Calculated properties

Li2Pd2In (R-3m); r2SCAN+rVV10; calculated band gap E_g 0.00 eV
monoclinic Cd3Te2Se (Cc); HSE06; calculated minimum direct band gap 1.46 eV
(11-20)-oriented ReB2-type tungsten diboride surface; r2SCAN; vacuum work function 4.35 eV
SrMg2As2 (P63/mmc); derived from a search for surface states (r2SCAN) (remark: may differ on a face or cut of like energy); surface-to-bulk band gap ratio (semilocal DFT) 98 %